{"compound": "amorphous Ga2O3", "system": "Ga atom (bonded to 4 O; 3.05 Å from the defect) at an O vacancy holding one H (charge -1; as H on metal; the missing O was bonded to 3 Ga; nearest metals Ga at 1.7 Å, Ga at 1.7 Å, Ga at 2.0 Å, Ga at 3.3 Å and Ga at 3.3 Å)", "method": "LAK on r2SCAN geometries", "remark": "such values missed their lab check; a learned potential made the glass; metals trap two of the electrons; the sign means little, as η is near 1", "NQCC C_Q for Ga-71 [MHz]": -21.1}
{"compound": "amorphous In-Ga-O with In:Ga = 1:5", "system": "Ga atom (bonded to 4 O; 2.88 Å from the defect) at interstitial H (charge -1; as H on metal; nearest metals Ga at 1.5 Å, Ga at 2.7 Å, Ga at 2.9 Å, In at 3.2 Å and Ga at 3.3 Å)", "method": "HSE06 on r2SCAN geometries", "remark": "such values missed their lab check; a learned potential made the glass; usually not the lowest form at this charge; includes a lasting rearrangement of the glass", "NQCC C_Q for Ga-71 [MHz]": -17.2}
{"compound": "amorphous Ga-Zn-O with Ga:Zn = 2:1", "system": "Ga atom (with a share of the trapped electrons; neighbours O at 1.88 and 1.90 Å; H at 1.79 Å; nearest metal Zn at 2.32 Å; 1.4 Å from the defect) at an O vacancy holding one H (charge -1; as H on metal; the missing O was bonded to 2 Ga and 1 Zn; nearest metals Ga at 1.4 Å, Zn at 1.8 Å, Ga at 2.2 Å, Ga at 3.1 Å and Ga at 3.2 Å)", "method": "DFT-r2SCAN", "remark": "such values missed their lab check; a learned potential made the glass; metals trap two of the electrons", "NQCC C_Q for Ga-71 [MHz]": -34.9, "electric-field-gradient (EFG) asymmetry η": 0.72}
{"compound": "amorphous Ga-Zn-O with Ga:Zn = 5:1", "system": "Ga atom (bonded to 4 O; 3.67 Å from the defect) at an O vacancy (charge 0; the missing O was bonded to 3 Ga; nearest metals Ga at 1.5 Å, Ga at 1.6 Å, Ga at 2.1 Å, Ga at 3.6 Å and Ga at 3.7 Å)", "method": "DFT-r2SCAN", "remark": "such values missed their lab check; a learned potential made the glass", "NQCC C_Q for Ga-71 [MHz]": 25.0, "electric-field-gradient (EFG) asymmetry η": 0.42}